1. gas-phase reaction HfCpCl3 + SiH(OSiH3)3 → Hf(Si(OSiH3)3)Cl3 + CpH, second reactant: a molecular model of a hydride; surface modeled: silica: ωB97M-V//ωB97X-D3(BJ) (remark: not checked against measurements; the saddle lies below the separated products; another of the model's groups binds in the highest saddle, which may lie too low) activation enthalpy at 298 K (from separated reactants, singlet path) 227.7 kJ/mol
2. free-standing (001) slab of monoclinic (P21/c) HfO₂ with 6 cation layers, 2×1 cell, bare, doped with 1 Si for Hf per 53 Å² cell, dopants in the middle layers: one-shot HSE06 on r2SCAN+rVV10 orbitals and geometries (remark: not checked against measurements; the k-mesh can miss a band edge) ionisation energy (face with the higher vacuum level) 8.19 eV, ionisation energy (face with the lower vacuum level) 8.07 eV, electron affinity (face with the higher vacuum level) 2.90 eV, electron affinity (face with the lower vacuum level) 2.77 eV, calculated band gap (counting any surface states) 5.30 eV
3. low-density a-InGaZnO₄ model with ρ = 5.53 g·cm⁻³, Ga atom (bonded to 4 O at 1.80 to 1.93 Å), quenched sample no. 6, free of defects: r2SCAN with semicore states (remark: such values missed their lab check; a learned potential made the glass) quadrupole coupling C_Q of ⁷¹Ga 25.1 MHz
4. 3C-silicon carbide (F-43m), tin on the silicon site, charge-neutral: HSE06 (remark: from a small supercell, whose images affect the defect strongly) on-site force constant of Sn (in any direction) 26.0 eV/Å²
5. protolytic elimination of HF from TaF₅ + N₂H₄ to form Ta(NH₂NH)F₄ in the gas phase: transition-state theory with Eckart tunneling on ωB97M-V//ωB97X-D3(BJ) (remark: this method missed its lab check on rates; the pair may be trapped as a complex) log10 of the reaction probability per collision (100 °C, high-pressure limit) -7.7, log10 of the reaction probability per collision (200 °C, high-pressure limit) -7.2, log10 of the reaction probability per collision (300 °C, high-pressure limit) -6.8, log10 of the reaction probability per collision (400 °C, high-pressure limit) -6.5
6. a shorted capacitor of tetragonal (P4mm) PbTiO3 (001) between Pt(001) electrodes, 17 cation planes thick, ending in TiO2, fcc Pt strained to fit the film, abrupt single-domain model, with Sn in place of all the outermost cations at its top interface, polarized away from the top interface, planes counted from the interface that the polarization points away from: r2SCAN+rVV10 (remark: not checked against measurements) mean cation Bader charge in cation plane 1 2.51 e, mean cation Bader charge in cation plane 2 1.38 e, mean cation Bader charge in cation plane 3 2.29 e, mean cation Bader charge in cation plane 4 1.43 e, mean cation Bader charge in cation plane 5 2.29 e, mean cation Bader charge in cation plane 6 1.43 e
7. the aqueous cleavage of the Si-O bond of SiF3-OSi(OH)3 (a cluster model of SiO2) by NH2O⁻, 3 further explicit waters, etchant at 1 mol/L, associative path: ωB97M-V/C-PCM//B3LYP-D4 (remark: this method missed its lab check) Gibbs energy barrier at 25 °C (largest rise from the reactants or any minimum reached first, even off the path) 55.1 kJ/mol, log10 of the Eyring rate per bond in s⁻¹ (25 °C, 1 mol/L of etchant) 3.1
8. quartz (silica) (P3₂21), tellurium on the oxygen site, spin-polarized, total moment 2 μB at charge state +2 and 1 μB at charge state +1, not the lowest-energy structure but a metastable one at charge state +2: HISS (remark: one vibration describes it poorly; such values missed their lab check) Huang Rhys factor (charge +2, from the geometry of charge +1) 44, effective phonon energy (charge +2, along the +2/+1 configuration coordinate) 52 meV, Huang Rhys factor (charge +1, from the geometry of charge +2) 45, effective phonon energy (charge +1, along the +2/+1 configuration coordinate) 31 meV
9. Mo(110) (clean surface), reaction SiMe2(NMe2)2 → C6H17N2Si* + H* (by C-H scission; SiMe2(NMe2)2 = bis(dimethylamino)dimethylsilane), 1.12 nm² supercell, gas pressure 10 Pa: transition-state theory on r2SCAN+rVV10 (remark: this method missed its lab check on sticking probabilities; with estimated vibrations) log10 of the reverse rate constant in s⁻¹ (250 °C) 0.6, log10 of the reaction probability per collision (250 °C) 0.0
10. polar orthorhombic (Pca21) HfO2 with Er on 6.25% of the cation sites and compensating vacancies on 1.56% of the O sites, (111) film at -2% biaxial strain, one quasi-random Hf30Er2O63 cell: r²SCAN (remark: not checked against measurements) mean static permittivity (at fixed strain) 20.5, static permittivity normal to the film (at fixed strain) 21.7, mean optical permittivity 4.66, static permittivity along the long axis a (at fixed strain) 18.2, static permittivity along b (at fixed strain) 21.7, static permittivity along the polar axis c (at fixed strain) 21.7
11. W(110) (clean surface), reaction Mo(C6H6)2 → Mo(C6H6)* + C6H6* at a full inhibitor layer of butanethiol (bound by BuSH → C4H9* + S* + ½ H2; 2.7 per nm²), in-plane cell area 1.48 nm²: rev-vdW-DF2//r2SCAN+rVV10 (remark: not checked against measurements; from a constrained structure, not a true saddle; the inhibitors move aside, over an unknown barrier) activation barrier (from the adsorbed state) 2.11 eV
12. amorphous InGaZnO_x (In/Ga/Zn molar ratio 2/1/2), O atom (bonded to 1 In and 2 Zn; 2.55 Å from the defect) at interstitial H (charge +1; as a hydroxyl; nearest metals Zn at 2.4 Å, Zn at 2.5 Å, In at 2.8 Å, Ga at 3.0 Å and In at 3.1 Å): LAK on r2SCAN geometries (remark: such values missed their lab check; a learned potential made the glass; the sign means little, as η is near 1) quadrupole coupling C_Q of ¹⁷O -3.07 MHz
13. otherwise clean Ge(001)-2×1, reaction GeH2* → Ge* + H2(g) (elimination from an adsorbed fragment; the group's H leaves with one of its own H atoms) bridging the two atoms of one dimer (Ge and Ge), 2.56 nm² cell: transition-state theory on rev-vdW-DF2//r2SCAN+rVV10 (remark: not checked against measurements; the surface rearranged as it relaxed) log10 of the rate constant of crossing the barrier in s⁻¹ (300 °C) 5.7, log10 of the rate constant of crossing the barrier in s⁻¹ (400 °C) 6.8, log10 of the rate constant of crossing the barrier in s⁻¹ (500 °C) 7.6
14. gaseous BCl3(NCMe), name: (acetonitrile)trichloroboron: PBE0-D3(BJ)//ωB97X-D3(BJ) (remark: not checked against measurements) vertical ionization energy 9.69 eV, adiabatic ionization energy 9.37 eV, adiabatic electron affinity 1.40 eV, anion vertical detachment energy 3.16 eV
15. the reaction HCN* → CH* + N* on Mo/N-terminated β-Mo2N(001): optB88-vdW//rev-vdW-DF2 (remark: the same calculation in rev-vdW-DF2 missed its lab check) activation barrier from the adsorbed reactant 1.72 eV, energy of the transition state relative to the gas-phase reactant -0.58 eV
16. Ru(0001) (clean surface), AlCl3 adsorbed, 1.01 nm² supercell, gas pressure 10 Pa: transition-state theory on rev-vdW-DF2//r2SCAN+rVV10 (remark: this method missed its lab check on desorption) log10 of the equilibrium fractional coverage by the intact molecule, ignoring reactions (250 °C) 0.0